First-principles data

PET-OMat-S (machine-learned potential) predicts that tetragonal CsO2 has a min. optical phonon freq. at Γ (imag. as negative) of 107.6 cm-1. PBEsol gives RbAlS2 (Immm, no. 71) a min. optical phonon freq. at Γ (imag. as negative) of -40.82 cm-1, an absorption edge at α = 10 μm⁻¹ of 4.335 eV, a 589 nm reflectivity of 13.09 %, a refractive index at a wavelength of 589 nm of 2.134, an extinction coefficient k at 589 nm of 0.000 and a refractive index at a wavelength of 193 nm of 2.479. PBEsol predicts that RbGeCl3 (Cmcm, no. 63) has a min. optical phonon freq. at Γ (imag. as negative) of -106.3 cm-1. vdW-DF2 predicts that Ba2NCl (R-3m, no. 166) has a min. optical phonon freq. at Γ (imag. as negative) of 68.31 cm-1. PET-OMat-S (machine-learned potential) predicts that Pb2Hg2Se3Te (P3m1) has a min. optical phonon freq. at Γ (imag. as negative) of 15.77 cm-1. PBEsol predicts that Mn5Au3 (P4/mmm, no. 123) (remark: not the ground state) has a min. optical phonon freq. at Γ (imag. as negative) of 56.00 cm-1. PBEsol gives ordered Si0.25Ge0.75 (P-4m2, no. 115) a min. optical phonon freq. at Γ (imag. as negative) of 81.70 cm-1. MACE-MPA-0 (machine-learned potential) predicts that Ga3Sn2 (R-3m, no. 166) has a min. optical phonon freq. at Γ (imag. as negative) of 63.94 cm-1. SevenNet-l3i5 (machine-learned potential) predicts that Co5PdMn2 (R3m, no. 160) has a min. optical phonon freq. at Γ (imag. as negative) of 24.43 cm-1. HSE06 predicts that HfIrNi (Cmcm, no. 63) has a min. optical phonon freq. at Γ (imag. as negative) of 85.41 cm-1. PET-OMat-S+D3(BJ) (machine-learned potential) gives half-Heusler YNiBi (+2% biaxial strain parallel to (001)) a min. optical phonon freq. at Γ (imag. as negative) of 139.6 cm-1. r²SCAN gives Li2SiF6 (P321, no. 150) a min. optical phonon freq. at Γ (imag. as negative) of 94.26 cm-1, an average high-frequency dielectric constant of 1.929, a long-wavelength index of refraction (isotropic average) of 1.389 and an extraordinary minus ordinary refractive index of -0.007.